First-principles data

In6Se5S, 2D slab by PBE+D4 (remark: doubtful) -> electron affinity (EA) 4.45 eV
As4S3Se3, 2D slab, on the lattice of Sb4S3Se3 by TPSS (remark: doubtful) -> electron affinity (EA) 5.20 eV
Ge2CO2, 2D slab by PBE+D3(BJ) -> electron affinity (EA) 5.79 eV
WMoTe4, sheet by DFT (PBEsol) -> electron affinity (EA) 3.55 eV
WMoO6, 2D slab, +4.5% biaxial strain in its plane by HSE06@PBE (remark: doubtful) -> electron affinity (EA) 6.42 eV
Bi2Sb4Te9, 2D slab by RPBE -> electron affinity (EA) 3.98 eV
GeSSe, 2D slab by PW91 (remark: doubtful) -> electron affinity (EA) 5.98 eV
Hf2SSe3, 2D slab by DFT (PBE) -> electron affinity (EA) 4.96 eV
arsenic, 2D slab by rev-vdW-DF2 -> electron affinity (EA) 3.97 eV
Sc2SeTe2, 2D slab by DFT (PBE) -> electron affinity (EA) 4.89 eV
TiPt2S2Se4, 2D slab by hybrid DFT (HSE06) (remark: doubtful) -> electron affinity (EA) 4.68 eV
BiSbTe3, 2D slab, +1.5% biaxial strain in its plane by HSE06@PBE -> electron affinity (EA) 4.33 eV
InSbSe3, sheet by rev-vdW-DF2 (remark: doubtful) -> electron affinity (EA) 4.78 eV
Cd3ZnI8, 2D slab by AM05 -> electron affinity (EA) 3.56 eV
Sn3MgO4, 2D slab by DFT (PBE) (remark: doubtful) -> electron affinity (EA) 2.71 eV
W3S4Se2, 2D slab, -1.5% uniaxial strain along a shortest lattice vector by DFT (PBEsol) (remark: doubtful) -> electron affinity (EA) 3.41 eV
Ge2SSe, 2D slab, +1.5% biaxial strain in its plane by DFT (PBEsol) -> electron affinity (EA) 3.47 eV
lead monoxide, 2D slab, -1.5% uniaxial strain in its plane, at right angles to a shortest lattice vector by DFT (PBEsol) -> electron affinity (EA) 2.05 eV
InTeI, 2D slab by RPBE -> electron affinity (EA) 4.09 eV
ScSnSbS4, 2D slab by HSEsol (remark: doubtful) -> electron affinity (EA) 4.30 eV
InGaTe2, 2D slab by PBE+SOC (remark: doubtful) -> electron affinity (EA) 3.64 eV
Si4N4Cl3Br, 2D slab by DFT (PBEsol) (remark: doubtful) -> electron affinity (EA) 3.69 eV
bismuth(III) sulfide, 2D slab, +1% biaxial strain in its plane by DFT (PBEsol) -> electron affinity (EA) 4.55 eV
bismuth telluride chloride, 2D slab, -0.8% uniaxial strain along a shortest lattice vector by DFT (PBEsol) (remark: doubtful) -> electron affinity (EA) 4.05 eV
MoSeTe, 2D slab, +1.5% biaxial strain in its plane by DFT (LDA) (remark: doubtful) -> electron affinity (EA) 4.52 eV
ZrSnS4, 2D slab, +3% uniaxial strain in its plane, at right angles to a shortest lattice vector by DFT (PBEsol) -> electron affinity (EA) 6.34 eV
SnGeS2, sheet, +0.75% uniaxial strain in its plane, at right angles to a shortest lattice vector by HSE06@PBE -> electron affinity (EA) 3.64 eV
GeBiSbTe4, 2D slab by hybrid DFT (HSE06) (remark: doubtful) -> electron affinity (EA) 4.21 eV
Hf2TeSeS2, 2D slab by DFT (LDA) (remark: doubtful) -> electron affinity (EA) 5.21 eV
HfSeTe, sheet, +4.8% biaxial strain in its plane by RPBE (remark: doubtful) -> electron affinity (EA) 4.44 eV
HgBr2, sheet by HSE06@PBE -> electron affinity (EA) 4.53 eV
GeSb2SeTe3, 2D slab, -1.2% biaxial strain in its plane by DFT (PBEsol) (remark: doubtful) -> electron affinity (EA) 4.55 eV